[HSE06 + spin-orbit coupling] Sr3Zn2P4 in C2/m, #12: σ/τ (undoped, 300 K) = 0.015 ×10¹⁸ per Ω m s, σ/τ (undoped, 600 K) = 0.49 ×10¹⁸ per Ω m s, σ/τ (undoped, 900 K) = 1.9 ×10¹⁸ per Ω m s
[r2SCAN + spin-orbit coupling] Cd8Te7Se in F-43m, #216 (remark: The undoped crystal's own electrons and holes change the coefficient by 10 μV/K or more up to 10¹⁸ per cm³ at 900 K, and the second set's often at heavier doping and lower temperature too. Those values hang on the gap, and on giving electrons and holes the same relaxation time. r2SCAN usually makes a gap too narrow. HSE06 gives these bands a gap of 1.12 eV): σ/τ (undoped, 600 K) = 0.0019 ×10¹⁸ per Ω m s, σ/τ (undoped, 900 K) = 0.041 ×10¹⁸ per Ω m s
[r2SCAN + spin-orbit coupling] CuAlHfS4 in Imma (remark: The undoped crystal's own electrons and holes change the coefficient by 10 μV/K or more up to 10¹⁹ per cm³ at 600 K and up to 10²⁰ at 900 K, and the second set's often at heavier doping and lower temperature too. Those values, of which some even have their sign reversed, hang on the gap, and on giving electrons and holes the same relaxation time. r2SCAN usually makes a gap too narrow. HSE06 gives these bands a gap of 1.08 eV): a-axis electrical conductivity per relaxation time σ/τ of the undoped material at 300 K = 0.0016 ×10¹⁸ per Ω m s, a-axis electrical conductivity per relaxation time σ/τ of the undoped material at 600 K = 0.19 ×10¹⁸ per Ω m s, a-axis electrical conductivity per relaxation time σ/τ of the undoped material at 900 K = 1.2 ×10¹⁸ per Ω m s, σb/τ (undoped, 300 K) = 0.00072 ×10¹⁸ per Ω m s, σb/τ (undoped, 600 K) = 0.094 ×10¹⁸ per Ω m s, σb/τ (undoped, 900 K) = 0.64 ×10¹⁸ per Ω m s
[r2SCAN + spin-orbit coupling] As2Te2S in R-3m, #166 (remark: The undoped crystal's own electrons and holes change the coefficient by 10 μV/K or more up to 10¹⁸ per cm³ at 600 K and up to 10¹⁹ at 900 K, and the second set's often at heavier doping and lower temperature too. Those values hang on the gap, and on giving electrons and holes the same relaxation time. r2SCAN usually makes a gap too narrow. HSE06 gives these bands a gap of 0.81 eV): a-axis electrical conductivity per relaxation time σ/τ of the undoped material at 600 K = 0.033 ×10¹⁸ per Ω m s, a-axis electrical conductivity per relaxation time σ/τ of the undoped material at 900 K = 0.45 ×10¹⁸ per Ω m s, undoped electrical conductivity over relaxation time along the c axis at 600 K = 0.011 ×10¹⁸ per Ω m s, undoped electrical conductivity over relaxation time along the c axis at 900 K = 0.15 ×10¹⁸ per Ω m s
[r2SCAN + spin-orbit coupling] NbSb2 in C2/m, #12 (remark: The undoped crystal's own electrons and holes change the coefficient by 10 μV/K or more up to 10²⁰ per cm³ at 300 K, up to 10²¹ at 600 K and up to 10²¹ at 900 K, and the second set's often at heavier doping and lower temperature too. Those values, of which some even have their sign reversed, hang on the overlap, and on giving electrons and holes the same relaxation time. HSE06 gives these bands no gap): undoped σ/τ along the least conducting axis at 300 K = 20 ×10¹⁸ per Ω m s, undoped σ/τ along the least conducting axis at 600 K = 26 ×10¹⁸ per Ω m s, undoped σ/τ along the least conducting axis at 900 K = 33 ×10¹⁸ per Ω m s
[HSE06 + spin-orbit coupling] BaSr3Bi4O12 in P1, #1: σ/τ (undoped, 600 K) = 0.00064 ×10¹⁸ per Ω m s, σ/τ (undoped, 900 K) = 0.027 ×10¹⁸ per Ω m s
[HSE06 + spin-orbit coupling] Ti2InC in P6_3/mmc, #194: a-axis electrical conductivity per relaxation time σ/τ of the undoped material at 300 K = 450 ×10¹⁸ per Ω m s, a-axis electrical conductivity per relaxation time σ/τ of the undoped material at 600 K = 450 ×10¹⁸ per Ω m s, a-axis electrical conductivity per relaxation time σ/τ of the undoped material at 900 K = 450 ×10¹⁸ per Ω m s, undoped electrical conductivity over relaxation time along the c axis at 300 K = 70 ×10¹⁸ per Ω m s, undoped electrical conductivity over relaxation time along the c axis at 600 K = 71 ×10¹⁸ per Ω m s, undoped electrical conductivity over relaxation time along the c axis at 900 K = 73 ×10¹⁸ per Ω m s
[r2SCAN + spin-orbit coupling] B2CS in I-42d, #122: σ/τ (undoped, 900 K) = 0.00045 ×10¹⁸ per Ω m s